Simulation summary

r2SCAN on r2SCAN+rVV10 geometries run on amorphous Si3N4, one H2 molecule, at one cell's bottleneck, centred 1.38 Å from the nearest atom of the undisturbed glass, closest contact H to N 1.92 Å (remark: not checked against measurements; a learned potential made the glass; for the intact gas, which may also react with the glass; the gas reacts beyond the saddle) finished: percolation barrier for permeation through the glass, measured from the free gas = 2.81 eV, overall diffusion barrier along the optimal minimum-energy path (MEP) through the glass, referenced to the lowest-energy site = 2.63 eV
r2SCAN ΔSCF on r2SCAN+rVV10 geometries run on 4H-SiC(0001) slab with one H atom bonded to each top-layer Si atom, surface Si atom (bonded to 3 C, and to Hf of the adsorbate; 0.2 Å above the adsorbate-free surface's top heavy atom) beside the adsorbed product of the step Si-H* + Hf(NMe2)4 → Si-Hf(NMe2)3* + HNMe2, coverage 1.02 per nm² (remark: its lab check passed, but had no case like this; the product may have lower forms) finished: binding energy Eb of the silicon 2p3/2 level with respect to the vacuum level of the surface without adsorbates (calibrated to one measured line) = 104.75 eV, Si 2p3/2 core-level shift with respect to the substrate line = -0.88 eV, Si 2p3/2 BE shift from the substrate line (initial-state part only) = -0.68 eV, relaxation contribution to the Si 2p3/2 chemical shift with respect to the substrate peak = -0.20 eV